Compound & Case & Functional & Remark & Initial-state Ga 1s binding-energy shift (relative to its element's mean in the defect-free film) [eV] & Initial-state Ga 1s binding-energy shift (relative to the same atom without the defect) [eV] \\
\hline
glassy Ga$_2$O$_3$ & Ga atom (bonded to 4 O; 3.97 Å from the defect) at interstitial H (charge -1; as a hydroxyl; nearest metals Ga at 2.4 Å, Ga at 2.6 Å, Ga at 3.0 Å, Ga at 3.4 Å and Ga at 3.4 Å) & r²SCAN & not checked against measurements; a learned potential made the glass; metals trap two of the electrons; includes a lasting rearrangement of the glass; without the cell's charged background, about 0.2 eV higher per unit of positive charge; with the core hole its sign may differ & 0.47 & 0.23 \\
amorphous Ga-Zn-O with Ga:Zn = 5:1 & Ga atom (bonded to 4 O; 3.44 Å from the defect) at interstitial H (charge +1; as a hydroxyl; nearest metals Ga at 2.4 Å, Ga at 2.5 Å, Ga at 2.7 Å, Ga at 3.1 Å and Ga at 3.4 Å) & r²SCAN & not checked against measurements; a learned potential made the glass; includes a lasting rearrangement of the glass; without the cell's charged background, about 0.2 eV higher per unit of positive charge; with the core hole its sign may differ & -0.05 & -0.08 \\
amorphous In-Ga-O with In:Ga = 1:5 & Ga atom (bonded to 6 O; to 5 O without the defect; 2.62 Å from the defect) at interstitial H (charge +1; as a hydroxyl; nearest metals Ga at 2.3 Å, Ga at 2.5 Å, Ga at 2.6 Å, Ga at 3.0 Å and Ga at 3.2 Å) & r²SCAN & not checked against measurements; a learned potential made the glass; without the cell's charged background, about 0.2 eV higher per unit of positive charge; with the core hole its sign may differ & -0.24 & 0.22 \\
amorphous Ga-Zn-O with Ga:Zn = 1:1 & Ga atom (bonded to 5 O; 2.94 Å from the defect) at interstitial H (charge -1; as a hydroxyl; nearest metals Zn at 2.3 Å, Zn at 2.4 Å, Ga at 2.6 Å, Zn at 2.9 Å and Ga at 2.9 Å) & r²SCAN & not checked against measurements; a learned potential made the glass; metals trap two of the electrons; includes a lasting rearrangement of the glass; without the cell's charged background, about 0.2 eV higher per unit of positive charge; with the core hole its sign may differ & 0.26 & 0.18 \\
amorphous 1:4:1 indium-gallium-zinc oxide & Ga atom (neighbours O at 1.87, 1.88, 1.91, 1.94 and 2.30 Å; nearest metal Zn at 2.98 Å; 2.84 Å from the defect) at interstitial H (charge +1; as a hydroxyl; nearest metals Ga at 2.3 Å, In at 2.5 Å, In at 2.5 Å, Ga at 2.6 Å and Ga at 2.8 Å) & r²SCAN & not checked against measurements; a learned potential made the glass; without the cell's charged background, about 0.2 eV higher per unit of positive charge; with the core hole its sign may differ & 0.48 & 0.48 \\
amorphous In-Ga-O with In:Ga = 1:2 & Ga atom (bonded to 5 O; 3.41 Å from the defect) at an O vacancy holding one H (charge +1; as H on metal; the missing O was bonded to 1 In and 3 Ga; nearest metals Ga at 1.9 Å, Ga at 1.9 Å, Ga at 2.2 Å, In at 2.3 Å and Ga at 3.4 Å) & r²SCAN & not checked against measurements; a learned potential made the glass; without the cell's charged background, about 0.2 eV higher per unit of positive charge; with the core hole its sign may differ & -0.06 & 0.14 \\